Within TM, TiNb2Ga3 (P2/m) is found to have a calculated band gap of 0.00 eV.
The (100) facet of InGaSSe (Pmn21, no. 31) (5.8 Å film) was studied in GGA-PBEsol, where its E_vac − E_VBM equals 5.42 eV.
The P(Ga)⁰ defect (site 1 of 5) in Ga5AlP3Sb3 (Pmm2, no. 25) (24-atom cell) was studied in r²SCAN, where its calculated energy gap between occupied and unoccupied states equals 0.000 eV.
Within r²SCAN, the (010) surface of HfZr3NbN5 (Imm2) (9.0 Å film) is found to have a mean distance to the closest neighbouring atom of 2.203 Å, an extent of the slab's atomic coordinates along the surface normal of 7.199 Å and a smallest interatomic separation of 2.105 Å.
The Al(Zn) defect (site 3 of 3) in SrZn3 (C2/m, no. 12) (1 in 27) was studied in HSE, where its density of electronic states g(E) within roughly 0.4 eV on either side of the Fermi level equals 0.417 states/eV per atom.
The Te(In)⁰ defect (site 2 of 7) in In7GaTe3Se5 (P3m1, no. 156) (48-atom cell) was studied in MS1, where its total spin magnetic moment of the cell equals 1 μB and its maximum atom-resolved spin moment equals 0.289 μB.
Within HSE, chalcopyrite MgGeP2 is found to have a calculated widest DOS gap near the Fermi level EF of 2.116 eV and a calculated energy gap between occupied and unoccupied states of 2.116 eV. Experimentally, MgGeP2 (sphalerite, F-43m) has a band gap of 2.0 eV.
Within r²SCAN+SOC, Al substituting for As (8-fold site) in NbAs2 (C2/m) (1 in 24) (remark: doubtful: it includes the strain energy of another functional's geometry) is found to have a substitutional energy of 1.81 eV.
Within vdW-DF-cx, a neutral Co-on-Mo antisite in Mo2CoNi (I4/mmm) (32-atom cell) is found to have a density of electronic states g(E) within roughly 0.4 eV on either side of the Fermi level of 1.026 states/eV per atom, a spin polarisation in the vicinity of the Fermi level of 1.02 %, a total spin magnetic moment of the cell of 6.178 μB and a maximum atom-resolved spin moment of 0.997 μB.
Within GGA-PBEsol, Zr5Sn3S (P63/mcm, no. 193) is found to have a density of electronic states g(E) within roughly 0.4 eV on either side of the Fermi level of 0.505 states/eV per atom.
Within r²SCAN+SOC, SrCu2As2 (P4/nmm, no. 129) is found to have a density of electronic states g(E) within roughly 0.2 eV on either side of the Fermi level of 0.344 states/eV per atom.
Within PET-OMAD-S (machine-learned potential), the Cd(Au) defect in L10 AuCu (P4/mmm, no. 123) (1 in 16) is found to have a substitutional energy of 0.07 eV.
The (001) surface of NiAu2 (C2/m) (13.4 Å film) was studied in MACE-MPA-0 (machine-learned potential), where its surface energy equals 0.95 J/m².
A neutral N vacancy (site 2 of 4) in Sc5In3N8 (P2/m) (32-atom cell, from the pure elements) was studied in r²SCAN+D3(BJ)-ATM, where its formation enthalpy equals 3.16 eV.
Ca6Sc2Cu5Au3 (I4mm, no. 107) was studied in WC (remark: doubtful: it includes the strain energy of another functional's geometry), where its enthalpy of formation equals -0.28 eV atom⁻¹.
Within TM, Ti8MoWRh6 (I4/mmm, no. 139) is found to have a calculated band gap of 0.00 eV.
Within HSE, the Sn(Ge) defect in LaPd2GeSb (Cmme, no. 67) (1 in 6) is found to have a density of electronic states g(E) within roughly 0.4 eV on either side of the Fermi level of 0.339 states/eV per atom.
The (110) facet of CdSbO2Cl (P21/m, no. 11) (9.9 Å film) was studied in HSE, where its surface energy equals 0.33 J/m².
Within r²SCAN, PbCdSn2Te4 (P2/m, no. 10) is found to have a lattice parameter a of 7.734 Å, a length of lattice vector b of 4.499 Å and a c lattice constant of 7.787 Å.
La4YAl3O12 (P-1, no. 2) was studied in GGA-PBEsol, where its ΔE_mix vs. Pnma LaYO3 and Pnma LaAlO3 equals 65.40 meV/atom.
Within DFT-LDA, a neutral Br vacancy (3-fold site) in RbTaSBr4 (C2) (28-atom cell) (remark: doubtful: the moment doesn't fit the electron count, so bands are partly filled on this k-mesh) is found to have a total spin magnetic moment of the cell of 0.869 μB and a maximum atom-resolved spin moment of 0.424 μB.
TaCo2 (Fd-3m) was studied in DFT-LDA, where its density of electronic states g(E) within roughly 0.4 eV on either side of the Fermi level equals 1.417 states/eV per atom, its spin polarisation in the vicinity of the Fermi level equals -6.70 % and its maximum atom-resolved spin moment equals 0.232 μB.
Within MN15, the Si(O) defect in AgNCO (Cmcm, no. 63) (12.5% Si) is found to have a calculated energy gap between occupied and unoccupied states of 2.472 eV, a total spin magnetic moment of the cell of 2 μB and a maximum atom-resolved spin moment of 0.415 μB.
Within r²SCAN+D3(BJ), an isolated sheet of PbMn2Br6 (C2/m, no. 12) (2 layers) is found to have a maximum atom-resolved spin moment of 4.617 μB.